Simulation summary

Cu2BeGeTe4 (space group I-4) by r2SCAN with independent particles and HSE06's gap, at long wavelengths → long-wave birefringence by independent particles 0.029, long-wave refractive index by independent particles 3.37